DFT results

CaFeP (space group P4/nmm) was studied in r2SCAN+rVV10, where its mean Bader basin volume (Ca) equals 13.8 Å³, its mean Bader basin volume (Fe) equals 12.6 Å³ and its mean Bader basin volume (P) equals 26.4 Å³.